Relaxed structures from a DFT study of Bi on Si's site at the Frank partial of vacancy type in Si (Fd-3m)

They can include metastable forms and reference structures, such as a clean host or a free molecule. Learned potentials proposed many of the starting structures, and made any amorphous part.

The defect in the dipole's cell (BiSi615, charge +1), relaxed in r2SCAN:
616
Lattice="21.269 -20.057 -2.2998 19.0102 20.057 1.6686 0 0 15.3992" pbc="T T T"
Si 31.857 -7.045 -0.557
Si 34.034 -6.041 -0.591
Si 34.048 -3.646 -0.615
Si 29.59 -3.134 -0.612
Si 36.281 -2.781 -0.624
Si 23 -13.379 -0.361
Si 23.03 -11.027 -0.365
Si 29.709 -10.591 -0.447
Si 25.257 -10.153 -0.394
Si 25.29 -7.794 -0.394
Si 20.737 -7.297 -0.357
Si 27.48 -6.788 -0.433
Si 20.728 -4.991 -0.351
Si 27.511 -4.411 -0.419
Si 22.928 -4.214 -0.36
Si 18.591 -1.139 -0.365
Si 18.443 -17.272 -0.34
Si 20.716 -16.518 -0.347
Si 20.745 -14.168 -0.341
Si 16.189 -13.322 -0.303
Si 16.204 -10.96 -0.295
Si 18.484 -10.34 -0.329
Si 18.498 -8.022 -0.336
Si 14.022 -6.884 -0.294
Si 14.037 -4.551 -0.33
Si 16.341 -4.172 -0.344
Si 22.749 -1.936 -0.288
Si 11.769 -9.719 -0.196
Si 11.733 -7.331 -0.165
Si 24.858 -1.116 -0.211
Si 7.372 -6.051 -0.086
Si 24.833 1.149 -0.114
Si 7.4 -3.63 -0.045
Si 9.669 -2.885 -0.049
Si 2.823 -0.37 0.041
Si 27.111 1.379 0.042
Si 7.317 0.447 0.127
Si 9.549 -0.346 0.24
Si 30.736 0.363 1.08
Si 32.97 -0.423 1.191
Si 30.734 -3.88 1.319
Si 32.914 -2.86 1.307
Si 13.176 -1.372 1.275
Si 39.705 -0.368 1.303
Si 37.458 0.402 1.278
Si 30.719 -6.312 1.369
Si 15.454 -1.14 1.434
Si 30.624 2.901 1.368
Si 32.892 3.653 1.364
Si 32.926 6.072 1.405
Si 21.931 10.269 1.433
Si 26.371 -13.25 1.537
Si 26.397 -10.874 1.525
Si 28.575 -9.873 1.484
Si 28.614 -7.483 1.479
Si 24.124 -7.133 1.538
Si 26.312 -3.857 1.53
Si 15.425 1.126 1.531
Si 28.564 7.344 1.483
Si 28.533 9.732 1.515
Si 21.865 -17.28 1.575
Si 24.123 -16.483 1.569
Si 17.323 -14.122 1.613
Si 24.144 -14.12 1.561
Si 19.599 -13.42 1.588
Si 19.626 -11.081 1.59
Si 21.879 -10.312 1.564
Si 15.114 -10.097 1.638
Si 21.898 -7.98 1.563
Si 15.109 -7.753 1.625
Si 17.398 -7.243 1.592
Si 17.418 -4.945 1.582
Si 24.122 -4.807 1.554
Si 19.635 -4.227 1.577
Si 12.969 -3.659 1.593
Si 19.603 -1.921 1.57
Si 21.745 -1.15 1.633
Si 17.534 1.945 1.607
Si 26.255 4.558 1.648
Si 26.276 6.892 1.61
Si 21.8 7.977 1.634
Si 24.157 10.985 1.59
Si 17.19 11.053 1.641
Si 24.105 13.35 1.613
Si 19.517 14.232 1.626
Si 12.843 -10.651 1.711
Si 26.066 -1.572 1.718
Si 21.694 1.15 1.684
Si 17.352 4.223 1.679
Si 23.95 4.18 1.662
Si 12.768 4.42 1.738
Si 19.555 4.998 1.67
Si 19.54 7.307 1.667
Si 14.98 7.802 1.71
Si 14.977 10.163 1.699
Si 17.27 13.407 1.685
Si 19.559 16.577 1.652
Si 21.844 17.304 1.656
Si 8.42 -7.001 1.823
Si 10.664 -6.371 1.786
Si 10.665 -3.952 1.835
Si 23.837 1.911 1.79
Si 12.79 6.798 1.752
Si 10.557 10.606 1.766
Si 4 -3.514 1.91
Si 6.269 -2.782 1.898
Si 3.997 2.808 1.943
Si 10.688 3.147 1.932
Si 6.232 3.666 1.934
Si 6.24 6.061 1.909
Si 8.417 7.061 1.877
Si 6.204 -0.373 2.029
Si 27.682 0.131 2.025
Si 3.963 0.415 1.979
Si 10.566 0.681 2.222
Si 29.719 -0.667 2.948
Si 12.601 -0.127 3.143
Si 34.085 0.406 3.141
Si 34.048 -3.645 3.236
Si 29.59 -3.133 3.238
Si 36.281 -2.781 3.228
Si 36.321 -0.388 3.192
Si 31.857 -7.046 3.294
Si 34.034 -6.041 3.263
Si 34.035 2.82 3.272
Si 36.304 3.572 3.26
Si 29.626 3.966 3.335
Si 31.874 7.017 3.347
Si 29.71 -10.591 3.403
Si 27.48 -6.788 3.416
Si 27.51 -4.41 3.43
Si 16.45 -1.901 3.38
Si 29.631 6.385 3.384
Si 18.442 -17.27 3.51
Si 20.716 -16.518 3.503
Si 20.745 -14.168 3.509
Si 23 -13.378 3.488
Si 16.189 -13.322 3.546
Si 23.03 -11.027 3.484
Si 18.484 -10.34 3.52
Si 25.257 -10.153 3.455
Si 18.498 -8.022 3.513
Si 25.29 -7.794 3.455
Si 20.737 -7.297 3.493
Si 20.728 -4.991 3.498
Si 14.037 -4.55 3.52
Si 16.341 -4.171 3.506
Si 22.928 -4.214 3.489
Si 18.591 -1.138 3.485
Si 18.539 1.162 3.536
Si 14.214 1.574 3.451
Si 25.193 7.758 3.544
Si 25.191 10.101 3.532
Si 27.461 10.667 3.46
Si 16.204 -10.96 3.555
Si 14.022 -6.884 3.556
Si 22.749 -1.936 3.562
Si 24.858 -1.117 3.637
Si 20.681 1.933 3.599
Si 27.323 3.668 3.575
Si 13.957 3.855 3.64
Si 20.651 4.24 3.592
Si 16.145 4.793 3.615
Si 22.87 4.953 3.587
Si 16.123 7.113 3.632
Si 22.904 7.253 3.578
Si 18.353 7.929 3.607
Si 18.137 10.235 3.608
Si 13.866 10.892 3.646
Bi 20.645 11.082 3.576
Si 13.9 13.269 3.634
Si 20.691 13.689 3.582
Si 16.124 14.148 3.61
Si 23.008 14.185 3.557
Si 16.156 16.511 3.602
Si 18.413 17.312 3.595
Si 11.769 -9.719 3.653
Si 11.733 -7.331 3.686
Si 24.833 1.148 3.735
Si 11.661 7.496 3.691
Si 11.69 9.886 3.686
Si 7.371 -6.051 3.765
Si 7.4 -3.63 3.808
Si 9.669 -2.885 3.803
Si 9.556 6.327 3.801
Si 2.823 -0.37 3.893
Si 0.575 0.401 3.869
Si 27.111 1.38 3.892
Si 7.366 2.882 3.864
Si 9.546 3.897 3.851
Si 7.317 0.447 3.982
Si 9.55 -0.345 4.091
Si 30.736 0.363 4.929
Si 32.97 -0.423 5.041
Si 13.176 -1.371 5.127
Si 37.456 0.404 5.129
Si 30.719 -6.311 5.22
Si 30.734 -3.88 5.169
Si 32.914 -2.86 5.158
Si 39.704 -0.361 5.158
Si 30.624 2.901 5.218
Si 32.892 3.653 5.214
Si 28.575 -9.873 5.335
Si 28.614 -7.483 5.329
Si 15.454 -1.14 5.284
Si 32.927 6.072 5.255
Si 28.563 7.344 5.335
Si 21.866 -17.278 5.426
Si 24.123 -16.482 5.419
Si 24.144 -14.12 5.41
Si 19.599 -13.419 5.438
Si 26.37 -13.249 5.387
Si 19.626 -11.081 5.44
Si 26.396 -10.873 5.375
Si 21.879 -10.312 5.413
Si 21.898 -7.98 5.413
Si 17.398 -7.243 5.441
Si 24.124 -7.133 5.388
Si 17.418 -4.945 5.431
Si 24.122 -4.807 5.404
Si 19.635 -4.227 5.426
Si 26.311 -3.857 5.379
Si 12.969 -3.659 5.445
Si 19.604 -1.922 5.419
Si 15.426 1.126 5.381
Si 28.534 9.732 5.368
Si 17.323 -14.122 5.463
Si 15.115 -10.097 5.487
Si 15.109 -7.753 5.475
Si 21.745 -1.15 5.482
Si 21.694 1.15 5.533
Si 17.535 1.945 5.458
Si 17.352 4.223 5.531
Si 23.95 4.18 5.513
Si 26.255 4.559 5.499
Si 19.555 4.998 5.522
Si 26.276 6.892 5.467
Si 19.54 7.308 5.537
Si 21.8 7.978 5.528
Si 24.152 10.985 5.487
Si 24.105 13.35 5.484
Si 17.27 13.407 5.529
Si 19.518 14.232 5.548
Si 19.559 16.577 5.533
Si 21.844 17.304 5.514
Si 12.843 -10.652 5.561
Si 10.665 -6.371 5.636
Si 26.066 -1.572 5.567
Si 23.837 1.91 5.638
Si 12.767 4.419 5.591
Si 12.79 6.797 5.606
Si 14.979 7.802 5.57
Si 14.976 10.163 5.582
Si 10.558 10.606 5.619
Si 17.189 11.052 5.583
Si 8.422 -7.001 5.675
Si 10.666 -3.952 5.686
Si 6.255 -2.798 5.75
Si 8.417 7.061 5.728
Si 21.929 10.272 5.711
Si 3.984 -3.543 5.762
Si 3.963 0.414 5.831
Si 3.997 2.807 5.794
Si 10.687 3.147 5.784
Si 6.231 3.667 5.785
Si 6.24 6.061 5.76
Si 6.199 -0.384 5.879
Si 27.682 0.131 5.874
Si 10.566 0.681 6.073
Si 29.719 -0.667 6.797
Si 36.321 -0.389 7.042
Si 12.603 -0.121 6.994
Si 34.085 0.406 6.991
Si 31.858 -7.045 7.144
Si 34.035 -6.04 7.113
Si 34.047 -3.645 7.086
Si 29.589 -3.133 7.087
Si 36.281 -2.783 7.079
Si 34.035 2.82 7.121
Si 36.304 3.572 7.111
Si 16.45 -1.902 7.23
Si 29.626 3.966 7.184
Si 29.632 6.385 7.235
Si 31.874 7.017 7.197
Si 22.999 -13.378 7.338
Si 23.029 -11.026 7.334
Si 29.706 -10.591 7.255
Si 25.255 -10.153 7.304
Si 25.29 -7.794 7.305
Si 20.737 -7.297 7.343
Si 27.48 -6.788 7.265
Si 20.728 -4.991 7.348
Si 27.51 -4.41 7.279
Si 22.928 -4.214 7.339
Si 18.591 -1.139 7.335
Si 14.219 1.581 7.302
Si 27.478 10.666 7.319
Si 18.443 -17.273 7.36
Si 20.715 -16.517 7.352
Si 20.744 -14.167 7.358
Si 16.19 -13.322 7.396
Si 16.205 -10.96 7.404
Si 18.485 -10.34 7.37
Si 18.498 -8.022 7.363
Si 14.023 -6.884 7.406
Si 14.037 -4.55 7.371
Si 16.342 -4.172 7.356
Si 22.75 -1.936 7.411
Si 18.539 1.16 7.387
Si 20.681 1.93 7.449
Si 27.324 3.667 7.426
Si 20.651 4.236 7.444
Si 22.876 4.931 7.447
Si 25.188 7.761 7.397
Si 25.213 10.107 7.406
Si 20.694 13.447 7.438
Si 22.97 14.149 7.415
Si 11.775 -9.72 7.506
Si 11.734 -7.331 7.536
Si 24.858 -1.116 7.487
Si 13.968 3.866 7.49
Si 16.158 4.815 7.466
Si 16.15 7.142 7.484
Si 22.905 7.223 7.451
Si 11.658 7.496 7.544
Si 18.377 7.986 7.465
Si 11.683 9.885 7.542
Si 18.396 10.316 7.464
Si 13.854 10.891 7.511
Si 20.647 11.107 7.486
Si 13.903 13.269 7.485
Si 16.131 14.144 7.465
Si 16.156 16.509 7.454
Si 18.408 17.323 7.458
Si 7.368 -6.054 7.616
Si 24.833 1.149 7.584
Si 7.398 -3.635 7.657
Si 9.666 -2.886 7.652
Si 2.822 -0.375 7.742
Si 0.577 0.402 7.72
Si 27.111 1.379 7.742
Si 7.365 2.879 7.713
Si 9.545 3.895 7.702
Si 9.554 6.326 7.652
Si 7.314 0.442 7.83
Si 9.549 -0.347 7.941
Si 30.735 0.363 8.779
Si 32.969 -0.423 8.89
Si 30.733 -3.879 9.019
Si 32.912 -2.859 9.007
Si 13.176 -1.369 8.976
Si 39.706 -0.373 9.002
Si 37.46 0.4 8.978
Si 30.718 -6.31 9.069
Si 15.454 -1.139 9.134
Si 30.625 2.901 9.067
Si 32.892 3.653 9.063
Si 32.927 6.071 9.105
Si 26.369 -13.249 9.236
Si 26.393 -10.873 9.224
Si 28.57 -9.872 9.184
Si 28.613 -7.482 9.178
Si 24.124 -7.133 9.238
Si 26.312 -3.858 9.229
Si 15.427 1.126 9.231
Si 28.563 7.343 9.185
Si 28.542 9.731 9.223
Si 21.865 -17.278 9.273
Si 24.123 -16.482 9.267
Si 17.323 -14.122 9.312
Si 24.143 -14.12 9.26
Si 19.599 -13.419 9.288
Si 19.626 -11.081 9.29
Si 21.879 -10.312 9.264
Si 15.119 -10.097 9.338
Si 21.898 -7.98 9.263
Si 15.11 -7.753 9.325
Si 17.398 -7.243 9.291
Si 17.418 -4.946 9.281
Si 24.122 -4.807 9.254
Si 19.635 -4.228 9.276
Si 12.968 -3.657 9.294
Si 19.604 -1.922 9.269
Si 21.745 -1.152 9.332
Si 17.535 1.946 9.307
Si 26.256 4.558 9.35
Si 26.275 6.892 9.316
Si 24.093 10.979 9.32
Si 24.105 13.341 9.328
Si 12.85 -10.653 9.41
Si 26.067 -1.573 9.416
Si 21.694 1.148 9.384
Si 17.355 4.225 9.381
Si 23.954 4.169 9.371
Si 12.771 4.422 9.44
Si 19.556 5 9.372
Si 19.548 7.306 9.381
Si 14.985 7.807 9.416
Si 21.788 8.03 9.359
Si 15.015 10.167 9.416
Si 21.812 10.35 9.376
Si 17.244 11.045 9.39
Si 17.281 13.398 9.382
Si 19.535 14.194 9.364
Si 19.568 16.545 9.368
Si 21.841 17.298 9.362
Si 8.422 -7.002 9.522
Si 10.665 -6.372 9.485
Si 10.665 -3.953 9.535
Si 23.839 1.902 9.492
Si 12.796 6.8 9.454
Si 10.553 10.606 9.472
Si 3.982 -3.548 9.609
Si 6.253 -2.8 9.598
Si 3.997 2.806 9.643
Si 10.69 3.147 9.633
Si 6.231 3.665 9.635
Si 6.239 6.06 9.609
Si 8.415 7.061 9.578
Si 6.198 -0.386 9.729
Si 27.683 0.13 9.723
Si 3.962 0.412 9.679
Si 10.566 0.682 9.922
Si 29.72 -0.667 10.647
Si 12.603 -0.12 10.843
Si 34.085 0.406 10.84
Si 34.047 -3.646 10.934
Si 29.589 -3.133 10.937
Si 36.281 -2.783 10.925
Si 36.321 -0.389 10.89
Si 31.858 -7.045 10.992
Si 34.035 -6.04 10.958
Si 34.035 2.82 10.971
Si 36.304 3.572 10.959
Si 29.628 3.965 11.034
Si 31.876 7.016 11.046
Si 29.706 -10.591 11.1
Si 27.479 -6.787 11.116
Si 27.51 -4.41 11.13
Si 16.45 -1.902 11.079
Si 29.634 6.384 11.084
Si 18.442 -17.27 11.209
Si 20.715 -16.518 11.201
Si 20.745 -14.168 11.208
Si 22.999 -13.378 11.188
Si 16.19 -13.323 11.246
Si 23.029 -11.027 11.184
Si 18.485 -10.341 11.221
Si 25.256 -10.153 11.155
Si 18.498 -8.023 11.213
Si 25.29 -7.794 11.155
Si 20.737 -7.297 11.193
Si 20.728 -4.991 11.198
Si 14.037 -4.55 11.22
Si 16.342 -4.171 11.205
Si 22.927 -4.215 11.189
Si 18.592 -1.138 11.185
Si 18.539 1.161 11.236
Si 14.219 1.582 11.151
Si 25.183 7.764 11.243
Si 25.186 10.109 11.231
Si 27.459 10.666 11.159
Si 16.205 -10.961 11.255
Si 11.776 -9.72 11.349
Si 14.023 -6.884 11.255
Si 22.75 -1.937 11.262
Si 24.86 -1.124 11.337
Si 20.681 1.931 11.299
Si 27.326 3.665 11.275
Si 13.97 3.868 11.339
Si 20.652 4.236 11.292
Si 16.159 4.818 11.315
Si 22.87 4.951 11.287
Si 16.155 7.145 11.331
Si 22.894 7.249 11.277
Si 18.381 7.992 11.306
Si 18.401 10.324 11.306
Si 13.876 10.89 11.345
Si 20.653 11.101 11.279
Si 13.907 13.267 11.333
Si 20.688 13.44 11.281
Si 16.134 14.141 11.31
Si 22.964 14.144 11.257
Si 16.159 16.505 11.302
Si 18.416 17.306 11.295
Si 11.735 -7.331 11.384
Si 24.836 1.139 11.435
Si 11.661 7.497 11.391
Si 11.696 9.887 11.386
Si 7.368 -6.054 11.463
Si 7.398 -3.634 11.505
Si 9.667 -2.886 11.501
Si 9.556 6.327 11.501
Si 2.822 -0.375 11.591
Si 0.577 0.402 11.564
Si 27.112 1.378 11.592
Si 7.366 2.879 11.562
Si 9.546 3.896 11.55
Si 7.315 0.442 11.678
Si 9.549 -0.347 11.79
Si 30.736 0.363 12.629
Si 32.97 -0.423 12.74
Si 13.177 -1.369 12.825
Si 39.703 -0.361 12.847
Si 37.456 0.404 12.826
Si 30.718 -6.311 12.918
Si 30.734 -3.88 12.869
Si 32.914 -2.86 12.856
Si 30.625 2.9 12.918
Si 32.892 3.653 12.913
Si 28.574 -9.873 13.033
Si 28.614 -7.483 13.028
Si 15.454 -1.139 12.983
Si 32.927 6.071 12.955
Si 28.564 7.342 13.032
Si 21.865 -17.28 13.124
Si 24.123 -16.483 13.117
Si 24.143 -14.12 13.11
Si 19.6 -13.42 13.138
Si 26.37 -13.25 13.086
Si 19.627 -11.081 13.14
Si 26.396 -10.873 13.074
Si 21.879 -10.312 13.114
Si 21.898 -7.98 13.113
Si 17.398 -7.243 13.141
Si 24.124 -7.133 13.088
Si 17.417 -4.946 13.131
Si 24.122 -4.807 13.104
Si 19.635 -4.228 13.126
Si 26.312 -3.858 13.081
Si 12.969 -3.657 13.143
Si 19.603 -1.923 13.119
Si 15.427 1.126 13.081
Si 28.543 9.73 13.058
Si 17.323 -14.122 13.163
Si 15.114 -10.098 13.188
Si 15.109 -7.753 13.175
Si 21.745 -1.152 13.182
Si 21.694 1.148 13.233
Si 17.535 1.946 13.156
Si 17.355 4.225 13.229
Si 23.954 4.168 13.204
Si 26.256 4.558 13.196
Si 19.556 5 13.219
Si 26.275 6.892 13.159
Si 19.548 7.306 13.222
Si 21.788 8.03 13.201
Si 21.812 10.35 13.172
Si 17.244 11.045 13.232
Si 24.094 10.979 13.159
Si 24.105 13.341 13.168
Si 17.281 13.398 13.231
Si 19.535 14.193 13.208
Si 19.568 16.545 13.216
Si 21.841 17.298 13.208
Si 12.843 -10.652 13.26
Si 10.666 -6.371 13.335
Si 26.067 -1.573 13.269
Si 23.839 1.902 13.336
Si 12.771 4.422 13.288
Si 12.796 6.8 13.302
Si 14.985 7.807 13.262
Si 15.015 10.167 13.263
Si 10.553 10.606 13.312
Si 8.423 -7.001 13.369
Si 10.666 -3.952 13.383
Si 6.255 -2.798 13.447
Si 8.415 7.061 13.426
Si 3.984 -3.543 13.456
Si 3.962 0.414 13.526
Si 3.997 2.807 13.492
Si 10.69 3.148 13.482
Si 6.231 3.667 13.483
Si 6.239 6.061 13.458
Si 6.199 -0.384 13.578
Si 27.683 0.129 13.574
Si 10.567 0.682 13.771
Si 29.72 -0.668 14.497
Si 36.321 -0.388 14.74
Si 12.603 -0.121 14.692
Si 34.085 0.406 14.691
Si 34.035 2.82 14.821
Si 36.304 3.572 14.81
Si 16.449 -1.903 14.929
Si 29.626 3.966 14.884
Si 29.632 6.385 14.933
Si 31.874 7.017 14.896
Si 14.218 1.581 15
Si 27.479 10.666 14.997
Si 18.538 1.16 15.085
Si 20.68 1.93 15.149
Si 27.324 3.667 15.124
Si 20.651 4.236 15.14
Si 22.876 4.931 15.126
Si 22.906 7.223 15.103
Si 25.189 7.761 15.09
Si 18.377 7.986 15.148
Si 25.215 10.106 15.055
Si 18.396 10.316 15.148
Si 20.647 11.107 15.071
Si 20.695 13.447 15.125
Si 22.97 14.15 15.098
Si 16.156 16.509 15.15
Si 18.408 17.323 15.131
Si 13.968 3.866 15.188
Si 16.158 4.815 15.163
Si 16.15 7.142 15.178
Si 11.659 7.496 15.238
Si 11.683 9.886 15.229
Si 13.854 10.891 15.18
Si 13.903 13.269 15.181
Si 16.132 14.144 15.155
Si 9.555 6.327 15.349
Si 0.575 0.401 15.415
Si 7.366 2.882 15.411
Si 9.546 3.897 15.399
